First-principles data

According to binary-encounter-Bethe (BEB) theory on G0W0 levels//ωB97X-D3(BJ), gaseous SiH2Me2 (name: dimethylsilane) (remark: not checked against measurements) has a total electron-impact ionization cross section at 12 eV of 0.106 Å², a total electron-impact ionization cross section at 15 eV of 1.23 Å², a total electron-impact ionization cross section at 20 eV of 3.92 Å², a total electron-impact ionization cross section at 30 eV of 7.59 Å², a total electron-impact ionization cross section at 50 eV of 10.2 Å² and a total electron-impact ionization cross section at 70 eV of 10.6 Å².

According to binary-encounter-Bethe (BEB) theory on G0W0 levels//ωB97X-D3(BJ), gaseous InMeBr2 (name: dibromo(methyl)indium) (remark: not checked against measurements) has a total electron-impact ionization cross section at 12 eV of 0.955 Å², a total electron-impact ionization cross section at 15 eV of 3.43 Å², a total electron-impact ionization cross section at 20 eV of 7.33 Å², a total electron-impact ionization cross section at 30 eV of 12.0 Å², a total electron-impact ionization cross section at 50 eV of 15.4 Å² and a total electron-impact ionization cross section at 70 eV of 15.8 Å².

According to binary-encounter-Bethe (BEB) theory on G0W0 levels//ωB97X-D3(BJ), gaseous RhCl2Br (name: bromodichlororhodium) (remark: not checked against measurements; a ground state's spin is unsure) has a total electron-impact ionization cross section at 12 eV of 0.698 Å², a total electron-impact ionization cross section at 15 eV of 3.03 Å², a total electron-impact ionization cross section at 20 eV of 7.08 Å², a total electron-impact ionization cross section at 30 eV of 12.1 Å², a total electron-impact ionization cross section at 50 eV of 16.0 Å² and a total electron-impact ionization cross section at 70 eV of 16.7 Å².

According to binary-encounter-Bethe (BEB) theory on Hartree-Fock orbitals with an ωB97M-V threshold, gaseous SbO2Br (name: bromodioxoantimony) (remark: not checked against measurements) has a total electron-impact ionization cross section at 12 eV of 0.0571 Å².

At the binary-encounter-Bethe (BEB) theory on G0W0 levels//ωB97X-D3(BJ) level, gaseous AuCl2 (name: gold dichloride) (remark: not checked against measurements) shows a total electron-impact ionization cross section at 12 eV of 0.205 Å², a total electron-impact ionization cross section at 15 eV of 1.78 Å², a total electron-impact ionization cross section at 20 eV of 4.86 Å², a total electron-impact ionization cross section at 30 eV of 8.87 Å², a total electron-impact ionization cross section at 50 eV of 12.0 Å² and a total electron-impact ionization cross section at 70 eV of 12.7 Å².

At the binary-encounter-Bethe (BEB) theory on G0W0 levels//ωB97X-D3(BJ) level, gaseous CoO(OH) (name: hydroxooxocobalt) (remark: not checked against measurements) shows a total electron-impact ionization cross section at 12 eV of 0.106 Å², a total electron-impact ionization cross section at 15 eV of 0.827 Å², a total electron-impact ionization cross section at 20 eV of 2.20 Å², a total electron-impact ionization cross section at 30 eV of 4.18 Å², a total electron-impact ionization cross section at 50 eV of 6.19 Å² and a total electron-impact ionization cross section at 70 eV of 6.94 Å².

According to binary-encounter-Bethe (BEB) theory on G0W0 levels//ωB97X-D3(BJ), gaseous Lu(OH)3 (name: trihydroxolutetium) (remark: not checked against measurements) has a total electron-impact ionization cross section at 12 eV of 0.355 Å², a total electron-impact ionization cross section at 15 eV of 1.56 Å², a total electron-impact ionization cross section at 20 eV of 3.51 Å², a total electron-impact ionization cross section at 30 eV of 6.11 Å², a total electron-impact ionization cross section at 50 eV of 8.78 Å² and a total electron-impact ionization cross section at 70 eV of 9.80 Å².

According to binary-encounter-Bethe (BEB) theory on G0W0 levels//ωB97X-D3(BJ), gaseous RhF2 (name: rhodium difluoride) (remark: not checked against measurements) has a total electron-impact ionization cross section at 12 eV of 0.0923 Å², a total electron-impact ionization cross section at 15 eV of 0.640 Å², a total electron-impact ionization cross section at 20 eV of 2.17 Å², a total electron-impact ionization cross section at 30 eV of 4.49 Å², a total electron-impact ionization cross section at 50 eV of 6.68 Å² and a total electron-impact ionization cross section at 70 eV of 7.51 Å².

At the binary-encounter-Bethe (BEB) theory on G0W0 levels//ωB97X-D3(BJ) level, gaseous SnCl2I2 (name: dichlorodiiodotin) (remark: not checked against measurements) shows a total electron-impact ionization cross section at 12 eV of 1.06 Å², a total electron-impact ionization cross section at 15 eV of 4.69 Å², a total electron-impact ionization cross section at 20 eV of 10.2 Å², a total electron-impact ionization cross section at 30 eV of 16.6 Å², a total electron-impact ionization cross section at 50 eV of 20.6 Å² and a total electron-impact ionization cross section at 70 eV of 20.6 Å².

According to binary-encounter-Bethe (BEB) theory on G0W0 levels//ωB97X-D3(BJ), gaseous B(SiH3)Cl2 (name: dichloro(silyl)borane) (remark: not checked against measurements) has a total electron-impact ionization cross section at 12 eV of 0.158 Å², a total electron-impact ionization cross section at 15 eV of 1.69 Å², a total electron-impact ionization cross section at 20 eV of 5.04 Å², a total electron-impact ionization cross section at 30 eV of 9.50 Å², a total electron-impact ionization cross section at 50 eV of 12.7 Å² and a total electron-impact ionization cross section at 70 eV of 13.0 Å².

According to binary-encounter-Bethe (BEB) theory on G0W0 levels//ωB97X-D3(BJ), gaseous 1-C4F8 (name: octafluoro-1-butene) (remark: not checked against measurements) has a total electron-impact ionization cross section at 12 eV of 0.0656 Å², a total electron-impact ionization cross section at 15 eV of 0.314 Å², a total electron-impact ionization cross section at 20 eV of 1.70 Å², a total electron-impact ionization cross section at 30 eV of 6.06 Å², a total electron-impact ionization cross section at 50 eV of 11.4 Å² and a total electron-impact ionization cross section at 70 eV of 13.7 Å².